formula, space group, case, theory, remark, computed band-gap energy [eV], expt.
Li10CuAgO8, C2/m, -, mBJ, -, 2.4, -
MoSeTe, "Imm2, orthorhombic", "2D form, 2-layer stack", r2SCAN+rVV10, -, 1.1, -
CdS, P42/mnm, -, CAM-B3LYP, -, 4.9, CdS (phase not stated): band gap = 2.4 eV (bulk crystal)
As2Ga3In2Sb3, "Imm2, orthorhombic", -, HSE06, -, 0.3, -
Al2Cu5Ga(100) surface, "I4/mmm, tetragonal", film 6.3 angstroms in thickness, HSE06, -, 0.0, -
RbAgInCl6, C2, "(100) surface, 13.8 Å film", LDA, doubtful: the gap is so narrow that the bands may be crossed or inverted, 0.1, -
HLaO, "R-3m, rhombohedral", -, optB86b-vdW, -, 3.0, -
BGaNa2O4, "I-4, tetragonal", -, r2SCAN, -, 4.6, -
CdCu2GeS3Te(010) surface, "Cm, monoclinic", film 15.8 angstroms in thickness, WC, -, 0.8, -
BrF2GeTl, "P2_1/m, monoclinic", "2D form, 1 monolayer", GW (G0W0@r2SCAN), doubtful: the cell may not be fully relaxed, 5.3, -
Ag2Mg6Pt(10-11) surface, "P-3m1, trigonal", film 11.0 angstroms in thickness, HSE06, -, 0.0, -
Cd3S3TeZn, "P3m1, trigonal", -, HISS, -, 0.9, -
MgHf4N5, I4/m, -, PBEsol, -, 0.0, -
TaTi(100) surface, "P4/nmm, tetragonal", film 8.2 angstroms in thickness, HSE06, -, 0.0, -
In2Se (diindium selenide), -, "slab cut parallel to the (001) plane, roughly 9 Å in thickness, outermost In sites occupied by Tl", HSE06, -, 0.0, -
Al4TaTi(010) surface, "Cmcm, orthorhombic", film 12.2 angstroms in thickness, r2SCAN+SOC, -, 0.0, -
CoAsS (cobalt arsenide sulfide), "P2_13, cubic", -, PBEsol+DMFT, -, 0.9, "CoAsS (cobaltite, Pca21): band gap = 0.5 eV"
SiSn, P-3m1, "(10-10) surface, 7.3 Å film, hydrogen-capped", HSE06, -, 1.6, -
CRb, "Pnma, orthorhombic", -, HSE06, -, 4.9, -
PtTeY2, "R-3m, rhombohedral", -, HISS, -, 0.0, -
Ag5SSe2, "Imm2, orthorhombic", -, HSE06, -, 0.0, -
Au3Sb2, -, "slab cut parallel to the (0001) plane, roughly 8 Å in thickness, outermost Au sites occupied by Pt", v2-sregTM, -, 0.0, -
HOSY, "P2_1/m, monoclinic", -, DD-r2SCANH, -, 4.4, -
Mg3SSe2, "Immm, orthorhombic", -, LDA, -, 1.8, -
Cd3HgS2Se2(11-20) surface, "R3m, rhombohedral", film 4.2 angstroms in thickness, HSE06, -, 2.6, -
BaNi3, P63/mmc, -, vdW-DF3-opt2, -, 0.0, -
Ag2Pd5Sc(100) surface, "I4/mmm, tetragonal", film 6.0 angstroms in thickness, PBEsol, -, 0.0, -
PuOF (plutonium(III) oxyfluoride), "P4/nmm, tetragonal", "(100) surface, film 5.9 angstroms in thickness", HSE06, doubtful, 1.8, -
AsBiNa6(11-20) surface, "P-6m2, hexagonal", film 7.9 angstroms in thickness, PBEsol, -, 0.0, -
Ba3Lu2O6(101) surface, "I4/mmm, tetragonal", film 4.2 angstroms in thickness, EV93, -, 1.9, -
Al5BaNiPt(100) surface, "Imm2, orthorhombic", film 4.1 angstroms in thickness, HSE06, -, 0.0, -
AgCuAl, I4mm, "(100) surface, 6.3 Å film", PBEsol, -, 0.0, -